DFT results

At the r2SCAN+rVV10 level, GaN, layered hexagonal, buckling suppressed by constraint, B dopant on 16.7% of cation sites (clamped to the wurtzite phase's (0001) plane at -3% biaxial strain, one quasi-random Ga40B8N48 cell) shows a mean Bader net atomic charge on gallium of 1.66 e, a mean Bader net atomic charge on boron of 2.29 e and a mean Bader net atomic charge on nitrogen of -1.76 e.

At the r2SCAN+rVV10 level, zinc blende GaN with Nd on 8.33% of the cation sites (stress-free, one quasi-random Ga44Nd4N48 cell) shows a mean Bader net atomic charge on gallium of 1.64 e, a mean Bader net atomic charge on neodymium of 1.87 e and a mean Bader net atomic charge on nitrogen of -1.66 e.

At the r2SCAN+rVV10 level, sphalerite-type GaN with 6.25% Ca occupancy of the cation sites and a compensating vacancy fraction of 2.08% on the N sites (stress-free, one quasi-random Ga45Ca3N47 cell) shows a mean Bader net atomic charge on gallium of 1.63 e, a mean Bader net atomic charge on calcium of 1.41 e and a mean Bader net atomic charge on nitrogen of -1.65 e.

According to r2SCAN+rVV10, Ga-substituted polar orthorhombic Hf$_{0.5}$Zr$_{0.5}$O$_2$ with Ga on 12.5% of cation sites and 3.12% of the O sites vacant to compensate it ((111) film at 0% biaxial strain, one quasi-random Hf14Zr14Ga4O62 cell) has a mean Bader net atomic charge on gallium of 2.00 e, a mean Bader net atomic charge on hafnium of 2.72 e, a mean Bader net atomic charge on zirconium of 2.68 e and a mean Bader net atomic charge on oxygen of -1.35 e.

At the r2SCAN meta-GGA level, a random wurtzite Ga0.917B0.083N alloy shows an average Bader atomic charge of Ga of 1.66 e, an average Bader atomic charge of B of 2.19 e and an average Bader atomic charge of N of -1.71 e.

According to r2SCAN+rVV10, calcium and hafnium co-doped GaN, hexagonal BN-like polymorph with planarity enforced, 4.17% and 4.17% of cation sites respectively (stress-free, one quasi-random Ga44Ca2Hf2N48 cell) has a mean Bader net atomic charge on gallium of 1.69 e, a mean Bader net atomic charge on calcium of 1.42 e, a mean Bader net atomic charge on hafnium of 2.39 e and a mean Bader net atomic charge on nitrogen of -1.71 e.

At the r2SCAN+rVV10 level, B3-type Ga$_{0.75}$Sc$_{0.25}$N with La at 4.17% cation-site occupancy (stress-free, one quasi-random Ga34Sc12La2N48 cell) shows a mean Bader net atomic charge on gallium of 1.62 e, a mean Bader net atomic charge on scandium of 1.87 e, a mean Bader net atomic charge on lanthanum of 1.82 e and a mean Bader net atomic charge on nitrogen of -1.69 e.

At the r2SCAN+rVV10 level, layered hexagonal (held flat) GaN with Zn on 8.33% of the cation sites and O on 8.33% of the anion sites (stress-free, one quasi-random Ga44Zn4N44O4 cell) shows a mean Bader net atomic charge on gallium of 1.72 e, a mean Bader net atomic charge on zinc of 1.19 e, a mean Bader net atomic charge on nitrogen of -1.70 e and a mean Bader net atomic charge on oxygen of -1.35 e.

At the r2SCAN+rVV10 level, wurtzite GaN alloyed with Li and Ti at 12.5% and 25% of the cation sites, respectively (stress-free, one quasi-random Ga30Ti12Li6N48 cell) shows a mean Bader net atomic charge on gallium of 1.66 e, a mean Bader net atomic charge on lithium of 0.88 e, a mean Bader net atomic charge on titanium of 2.04 e and a mean Bader net atomic charge on nitrogen of -1.66 e.

According to r2SCAN+rVV10, GaN (wurtzite), Dy content 33.3% of cation sites (stress-free, one quasi-random Ga32Dy16N48 cell) has a mean Bader net atomic charge on gallium of 1.62 e, a mean Bader net atomic charge on dysprosium of 1.89 e and a mean Bader net atomic charge on nitrogen of -1.71 e.

According to r2SCAN+rVV10, wurtzite GaN alloyed with Sr and Sn at 25% and 25% of the cation sites, respectively (stress-free, one quasi-random Ga24Sr12Sn12N48 cell) has a mean Bader net atomic charge on gallium of 1.62 e, a mean Bader net atomic charge on strontium of 1.45 e, a mean Bader net atomic charge on tin of 1.94 e and a mean Bader net atomic charge on nitrogen of -1.66 e.

According to r2SCAN+rVV10, GaN (wurtzite), Lu content 33.3% of cation sites ((0001) film at +1% biaxial strain, one quasi-random Ga32Lu16N48 cell) has a mean Bader net atomic charge on gallium of 1.62 e, a mean Bader net atomic charge on lutetium of 1.95 e and a mean Bader net atomic charge on nitrogen of -1.73 e.

According to r2SCAN+rVV10, tetragonal P42/nmc ZrO$_2$ co-doped with Ga on 3.12% of cation sites and F on 1.56% of anion sites (stress-free, one quasi-random Zr31GaO63F cell) has a mean Bader net atomic charge on gallium of 2.00 e, a mean Bader net atomic charge on zirconium of 2.70 e, a mean Bader net atomic charge on oxygen of -1.35 e and a mean Bader net atomic charge on fluorine of -0.82 e.

At the r2SCAN+rVV10 level, rocksalt-structured GaN with substitutional In at a cation fraction of 41.7% (stress-free, one quasi-random Ga28In20N48 cell) shows a mean Bader net atomic charge on gallium of 1.67 e, a mean Bader net atomic charge on indium of 1.67 e and a mean Bader net atomic charge on nitrogen of -1.67 e.

At the r2SCAN+rVV10 level, wurtzite GaN alloyed with Ca and Si at 12.5% and 12.5% of the cation sites, respectively (stress-free, one quasi-random Ga36Ca6Si6N48 cell) shows a mean Bader net atomic charge on gallium of 1.65 e, a mean Bader net atomic charge on silicon of 3.13 e, a mean Bader net atomic charge on calcium of 1.44 e and a mean Bader net atomic charge on nitrogen of -1.81 e.

According to r2SCAN+rVV10, monoclinic (P21/c) ZrO2 with Ga on 12.5% of the cation sites and Nb on 12.5% of the cation sites (stress-free, one quasi-random Zr24Ga4Nb4O64 cell) has a mean Bader net atomic charge on gallium of 2.02 e, a mean Bader net atomic charge on zirconium of 2.68 e, a mean Bader net atomic charge on niobium of 2.87 e and a mean Bader net atomic charge on oxygen of -1.31 e.

According to r2SCAN+rVV10, monoclinic (P21/c) ZrO2 with Ga on 12.5% of the cation sites and compensating vacancies on 3.12% of the O sites (clamped to the polar phase's (001) plane at -2% biaxial strain, in its own lowest orientation, one quasi-random Zr28Ga4O62 cell) has a mean Bader net atomic charge on gallium of 2.02 e, a mean Bader net atomic charge on zirconium of 2.67 e and a mean Bader net atomic charge on oxygen of -1.34 e.

According to r2SCAN+rVV10, rock salt GaN with Y on 33.3% of the cation sites (stress-free, one quasi-random Ga32Y16N48 cell) has a mean Bader net atomic charge on gallium of 1.60 e, a mean Bader net atomic charge on yttrium of 2.02 e and a mean Bader net atomic charge on nitrogen of -1.74 e.

According to r2SCAN+rVV10, wurtzite-phase GaN in which arsenic occupies 8.33% of the anion positions (stress-free, Ga48N44As4 cell) has a mean Bader net atomic charge on gallium of 1.60 e, a mean Bader net atomic charge on nitrogen of -1.64 e and a mean Bader net atomic charge on arsenic of -1.05 e.

At the r2SCAN+rVV10 level, NaCl-type GaN with 4.17% Mg and 2.08% Nb substitution on the cation sublattice (stress-free, one quasi-random Ga45Mg2NbN48 cell) shows a mean Bader net atomic charge on gallium of 1.76 e, a mean Bader net atomic charge on niobium of 2.52 e, a mean Bader net atomic charge on magnesium of 1.72 e and a mean Bader net atomic charge on nitrogen of -1.77 e.

According to r2SCAN+rVV10, rocksalt-structured GaN with substitutional Nd at a cation fraction of 4.17% (stress-free, one quasi-random Ga46Nd2N48 cell) has a mean Bader net atomic charge on gallium of 1.73 e, a mean Bader net atomic charge on neodymium of 1.94 e and a mean Bader net atomic charge on nitrogen of -1.74 e.

At the r2SCAN+rVV10 level, layered hexagonal (held flat) Ga0.75Sc0.25N with Y on 2.08% of the cation sites (stress-free, one quasi-random Ga35Sc12YN48 cell) shows a mean Bader net atomic charge on gallium of 1.68 e, a mean Bader net atomic charge on scandium of 1.90 e, a mean Bader net atomic charge on yttrium of 1.97 e and a mean Bader net atomic charge on nitrogen of -1.74 e.

At the r2SCAN+rVV10 level, GaN (wurtzite), La content 16.7% of cation sites ((0001) film at +1% biaxial strain, one quasi-random Ga40La8N48 cell) shows a mean Bader net atomic charge on gallium of 1.62 e, a mean Bader net atomic charge on lanthanum of 1.86 e and a mean Bader net atomic charge on nitrogen of -1.66 e.

According to r2SCAN+rVV10, B3-type Al$_{0.67}$Sc$_{0.33}$N with Ga at 50% cation-site occupancy (stress-free, one quasi-random Ga24Sc16Al8N48 cell) has a mean Bader net atomic charge on gallium of 1.61 e, a mean Bader net atomic charge on scandium of 1.87 e, a mean Bader net atomic charge on aluminum of 2.48 e and a mean Bader net atomic charge on nitrogen of -1.85 e.